First-principles data

r2SCAN+rVV10 run on free-standing ZrO2 slab (parent phase: polar orthorhombic Pca21, orientation: (011), cation layers: 6), polar along c, both faces bare (remark: not checked against measurements; includes the effect of the field from its faces' net charge; it may have no barrier to the lower form; only metastable) finished: excess energy per surface area (mean of both faces, relative to the crystal) = 2.008 J/m², energy relative to the bulk monoclinic (P21/c) phase = 825.2 meV per cation, energy above the lowest structure found for this film = 198 meV per cation